compound  symmetry  case  theory  remark  result
one Rh atom on free-standing monolayer h-BN with a four-atom hole (one N and its three neighbours) whose 6 rim atoms each carry one H  -  at the transition state for passing through  r2SCAN+rVV10  -  out-of-plane distance from the center plane of the sheet 0.00 Å; q_Bader(Rh) 0.01 e; Hirshfeld-partitioned spin magnetization on Rh 0.85 μB; total spin moment of the cell 1 μB; minimum Rh–H distance 2.00 Å; minimum Rh–N distance 2.24 Å
orthorhombic (Pca2_1) HfO2(001) ferroelectric capacitor with W(110) electrodes at zero bias  -  8 cation planes thick, bcc W strained to fit the film, abrupt single-domain model, polarization counted from cubic fluorite  r2SCAN+rVV10  this method missed its lab check; includes any change in the interface's bonding  electron barrier with polarization pointing away from the electrode minus that with it pointing toward the electrode -0.29 eV; ferroelectric modulation of the electron barrier height after scaling to a thick film (polarisation away from minus towards the electrode) -0.26 eV; effective charge-screening length l_eff -0.021 Å
diamond cubic silicon  Fd-3m, No. 227  Os(i), net spin 1 μB at charge +1 and 2 μB at charge 0  DFT-r2SCAN  from an extrapolated curve; such barriers missed their lab check, and real ones can be far lower  height of the crossing point above the initial-state minimum in the configuration coordinate diagram, hole capture at q = 0 0.19 eV
amorphous InGaZnO4 quenched at 3 K/ps  -  H atom (neighbours In at 1.70 Å (which has 3 O); nearest O at 2.77 and 2.80 Å) at interstitial H (charge -1; as H on metal; nearest metals In at 1.7 Å, Zn at 2.5 Å, Ga at 2.7 Å, Ga at 2.7 Å and Ga at 3.6 Å)  HSE06 on r2SCAN geometries  such values missed their lab check, which had only other elements; a learned potential made the glass; usually not the lowest form at this charge; includes a lasting rearrangement of the glass  ²H quadrupolar coupling constant (C_Q) 0.069 MHz; electric-field-gradient (EFG) asymmetry η 0.02
polar orthorhombic ZrO2 (space group Pca2_1) with compensating V_O on 1.56% of O sites and Al on 6.25% of cation sites, the dopants filling adjacent cation planes normal to the b axis in turn  -  stress-free, Zr30Al2O63 cell  r2SCAN+rVV10  not checked against measurements  unit-cell edge length a 5.267 Å; lattice parameter b 5.049 Å; lattice parameter c 5.084 Å
gaseous InH3(AsH3)  -  name: (arsine)trihydridoindium  ωB97M-V without VV10//ωB97X-D3(BJ)  -  net dipole moment 3.44 D
beta-silicon nitride  -  V(N)–Al(Si), charge -1, spin 1/2, on the N site with 3 Si at a mean 1.73 Å, about Cs symmetry, nucleus: Si with 3 N at 1.76 to 1.78 Å, with the most spin  DFT-HSE06  -  net unpaired spin inside the atomic Voronoi polyhedron 0.302 electrons; atomic s spin population ρs (PAW sphere) 0.078 electrons; p-orbital spin population in the atom's PAW sphere 0.098 electrons; integrated d spin density inside the atomic PAW sphere 0.006 electrons
CCCCC adsorption on Ru/Si-terminated CsCl-type RuSi(110)  -  -  r2SCAN+rVV10//rev-vdW-DF2  the same calculation in rev-vdW-DF2 missed its lab check  E_f (vs. CH4(g), H2(g)) 11.24 eV
corundum (alumina)  -  Mo(Al), charge +3, atom: Mo with 6 O at 1.83 to 1.99 Å, part of the defect  HSE06 ΔSCF on r2SCAN geometries  such values missed their lab check, which had only other elements  Mo 3d core-level shift with respect to the molybdenum interstitial in the 0 charge state 11.11 eV
zircon-type hafnium silicate  -  V(O)–Si(Hf), charge +2, Cs symmetry, local vibrational mode: the highest of 5, mostly of atoms other than the defect's Si, in a phonon gap  PBEsol at r2SCAN's lattice  its lab check passed, but had no case like this  harmonic wavenumber for a supercell of 96 lattice sites 809 cm-1
O-vacancy defect near the interface between SiO2 and GaN(1-100)  -  4.3 Å into the amorphous SiO2 from interface 2, at a site bonded to 2 Si  HISS  one site in one model; shallow levels aren't counted  stable charge state q at EF = EV (GaN) 2 e; lowest-energy charge state with the Fermi level at the GaN CBM 0.00 e
HfZrO4  Pc  N on O's site next to Si on Hf's site, an ordered alloy, in its lowest form at each charge  DD-r2SCAN  not checked against measurements  trace of the relaxation volume tensor for q = +3, EF at the VBM -2.1 Å³; ΔV_rel (q = +3, EF = EC) 4.4 Å³; dΔE_f/dε for (001) in-plane biaxial strain (positive in tension), q = +3, εF = 0 at the VBM -43 meV/%; linear coefficient of E_f(ε) for uniaxial stress in the [100] direction, ε > 0 in tension, charge state +3, εF at the VBM -23 meV/%
freestanding (110)-oriented ZrO2 thin film 8 cation layers thick, cut from the ferroelectric orthorhombic Pca2_1 phase  -  polar axis c, bare  one-shot HSE06 on r2SCAN+rVV10 orbitals and geometries  this method missed its lab check; the k-mesh can miss a band edge  ionisation potential from the bulk valence band maximum averaged over the two faces 6.85 eV
gas-phase dissociation ZrF4(SMe2)⁺ (in loosely held pieces) → ZrF3(SMe2) + F⁺  -  -  ωB97M-V//ωB97X-D3(BJ)  not checked against measurements  energy change on dissociation at 0 K 15.18 eV
P_Ti in C49-TiSi2(021) (Si termination, site depth 1.3 Å)  -  axes a < c < b, P relaxes off the site  RPBE on rescaled rev-vdW-DF2 geometries  the same calculation in rev-vdW-DF2 missed its lab check on pure metals; the real surface would probably be partly covered by its own adatoms; metastable, as the impurity lies lower away from the site; reference state: metastable, as a structure with a displaced host atom lies over 1 eV lower  ΔE_seg (this site minus the equivalent site at 4.5 Å depth) -2.11 eV
interstitial oxygen in amorphous indium zinc oxide (In:Zn = 1:3)  -  at a site where it rests at charge 0 as a peroxide ion, with O bonded to Zn at 2.06 Å, Zn at 2.06 Å, In at 2.40 Å, and O bonded to Zn at 1.96 Å, Zn at 2.16 Å, Zn at 2.24 Å  HISS  a learned potential made the glass; not checked against measurements, and a related check on crystals missed; a single hole may be bound too weakly; one site in one model; a lower form of another sort isn't counted  (1-/0) acceptor level below the conduction band 0.03 eV; (1-/0) acceptor level above the valence band 2.99 eV
gaseous CrI  -  name: chromium monoiodide  B2GP-PLYP-D3(BJ)//ωB97X-D3(BJ)  not checked against measurements; a ground state's spin is unsure  EA_adiab 1.28 eV
clean Ru(0001) single-crystal surface  -  ordered monolayer of the thiol C12H10S (R-SH → RS* + ½ H2, R = biphenyl-4-yl), 4.54 molecules per nm², 2 per cell  optB88-vdW on rev-vdW-DF2 geometries  not checked against measurements  SAM formation energy per molecule vs the unfunctionalized surface and gas-phase precursor (negative if exothermic) -2.83 eV
hydroxylated (-111) face of monoclinic-phase HfO2 bearing 2.3 terminal and 2.3 bridging OH groups per square nanometer  -  O atom (bonded to S, and to Hf of the surface; one of 2 alike) of intact adsorbed MeSO3H, coverage 0.76 per nm²  r2SCAN on r2SCAN+rVV10 geometries  at best metastable, as a reacted form is lower  Bader charge on O in the ground state -1.33 e; Bader charge on core-ionised O, counting the hole's positive charge -0.76 e; ΔN_Bader of the adsorbate (core-hole state minus ground state, overestimates charge transfer) 0.16
gas-phase reaction BiMe2(OEt) → BiMe2 + OEt  -  -  a collision-limit estimate on r2SCAN-D4//PBE0-D3(BJ)  not checked against measurements  upper-limit estimate of log10(k∞ / s⁻¹) at T = 200 °C -6.4; upper-limit estimate of log10(k∞ / s⁻¹) at T = 300 °C -1.9; upper-limit estimate of log10(k∞ / s⁻¹) at T = 400 °C 1.3
bond-breaking step that turns adsorbed CH3CC into adsorbed CH2CC plus hydrogen adatom on Al/Ni-terminated NiAl(110)  -  -  rev-vdW-DF2  not checked against measurements  reaction energy with each species adsorbed separately 0.53 eV
a free-standing (001) film of 6 cation layers cut from polar orthorhombic (Pca21) ZrO2  -  polar axis c, 1×2 cell, with 2 × (OH⁻ added on the positive face and H⁺ added on the negative face), doped with 1 Ge for Zr per 53 Å² cell, dopants in the outermost cation layer at the polarization's positive face  r2SCAN+rVV10  not checked against measurements  Ge dopant formation energy with rutile GeO2 as source and monoclinic ZrO2 as sink -0.378 eV per Ge
gas-phase reaction Ru(EtCp)Me(CO)2 → RuMe(CO)2 + EtCp  -  -  a collision-limit estimate on ωB97M-V//PBE0-D3(BJ)  not checked against measurements; unsure, as CCSD(T) disagrees  upper-limit estimate of log10(k∞ / s⁻¹) at T = 200 °C -23.8; upper-limit estimate of log10(k∞ / s⁻¹) at T = 300 °C -15.9; upper-limit estimate of log10(k∞ / s⁻¹) at T = 400 °C -10.3
P substituting Cu at the metastable Σ5 (310)[001] symmetrical tilt grain boundary of θ-CuAl2  -  substituting on the most open Cu site, one solute atom per 0.91 nm²  DFT-r2SCAN  not checked against measurements; the solute relaxes over 1 Å off that site  E_seg relative to a substitutional site in bulk CuAl2 (negative if bound) -0.88 eV